First-principles data

| Compound | Symmetry | Case | measured | Theory | Remark | Result |
|---|---|---|---|---|---|---|
| ScAlO3 | #161 | Al-site Pb (Pb_Al), 12.5% Pb | - | DFT (PBE) | doubtful | calculated maximum bandgap in the neighbourhood of the Fermi energy 2.051 eV |
| rutile-type ZrO2 | P42/mnm | F substituting for O, under +1% of biaxial strain in the (001) plane, 25% F | ZrO2 (phase not stated): band gap = 5.8 eV (gate oxide) | HSE06 hybrid DFT | doubtful: the moment doesn't fit the electron count, so bands are partly filled on this k-mesh | calculated maximum bandgap in the neighbourhood of the Fermi energy 4.473 eV; calculated E_gap (HOMO-LUMO) 0.000 eV; total spin magnetic moment of the cell 0.867 Bohr magnetons; maximum atom-resolved spin moment 0.253 Bohr magnetons |